Compound  Space group  Case  Functional  Remark  Result
Mn8Al7Si9  P4mm  -  DFT-r2SCAN  -  density 5.15 g/cm^3; energy relative to competing phases 21 meV per atom; atomization energy per atom 4.16 eV/atom; DOS at E_F 0.26 per eV per atom
Cd2CrVO6  P21/c  -  r2SCAN+U  -  highest magnetic moment on any atom 2.35 Bohr magnetons; μ_0M 0.00 T; ferromagnetic stabilization energy relative to the lowest competing magnetic order -20 meV per magnetic atom
bismuth cuprate (Bi2CuO4)  C2/c  -  r2SCAN+rVV10  -  total magnetic moment per atom 0.0 μ_B/atom
Hf2OsIr5  I4/mmm  -  DFT-r2SCAN  -  density 20.41 g/cm^3; energy relative to competing phases 56 meV per atom; atomization energy per atom 7.77 eV/atom; DOS at E_F 0.71 per eV per atom
CaAuAs  P63/mmc  -  DFT-r2SCAN  -  atomic volume 22 Å³/atom
CsFeO2  Cmce  -  DFT-PBE  -  density 4.53 g/cm^3; energy relative to competing phases -142 meV per atom; atomization energy per atom 4.47 eV/atom
CeBiThF4  P63mc  -  r2SCAN+U  the magnetic order is undecided  highest magnetic moment on any atom 0.97 Bohr magnetons; μ_0M 0.09 T; ferromagnetic stabilization energy relative to the lowest competing magnetic order 0.0 meV per magnetic atom
dirubidium pentafluoroaluminate (Rb2AlF5)  P4/mmm  -  DFT-HSE06  -  atomic volume 19 Å³/atom
CsFe2F7  Cmcm  -  r2SCAN+U  -  total magnetic moment per atom 0.0 μ_B/atom
KClO4·H2O  P1  start: r²SCAN  G₀W₀@r2SCAN  -  smallest vertical quasi-particle gap at the G₀W₀ level with an r²SCAN reference 10.03 eV; smallest vertical gap minus band gap by single-shot GW on r2SCAN orbitals 0.30 eV
CsFeF3  I4/mcm  -  r2SCAN+U  -  maximum altermagnetic spin splitting 0.05 eV; mean altermagnetic band splitting 0.013 eV; E(lowest non-altermagnetic order) − E(lowest altermagnetic order) 7.3 meV per magnetic atom
Sm2Pt2Ag  P4/mbm  -  DFT-r2SCAN  -  density 11.81 g/cm^3; energy relative to competing phases 36 meV per atom; DOS at E_F 0.54 per eV per atom